First-principles data

Q: What does r²SCAN give for AgPtLa3 (C2/m)?
A: The spin contribution to the total magnetic moment with SOC is 0.18 μB per formula unit.

Q: What does r²SCAN give for TaSiP (P4/nmm)?
A: The E_form is -0.7 eV per atom.